Q: What does rev-vdW-DF2 give for a 2D sheet of HfSeTe [P3m1, #156] (2 layers thick)?
A: The DOS within ~0.2 eV of EF is 0.234 states/eV per atom.

Q: What does PBEsol give for a (010) film of NbMn (about 11 Å thick ({110} on the underlying cubic axes), with Cr for the outermost Mn)?
A: The DOS within ~0.2 eV of EF is 1.091 states/eV per atom, the spin polarization P close to the Fermi level is 13.29 % and the maximum site-projected spin moment is 1.458 Bohr magnetons.